DFT results

Within DD-PBE0 on HSE06 geometries, vanadium on a lattice site in cubic diamond (carbon) (charge -1, spin 1, about Td symmetry, nucleus: V with 12 C at 1.82 to 2.57 Å, part of the defect and with the most spin) (remark: transition-metal guests' couplings missed their lab check; the orbital term is left out, and may be large) is found to have a b(⁵¹V) (A$_∥$ = a + 2b) of 0.00 MHz.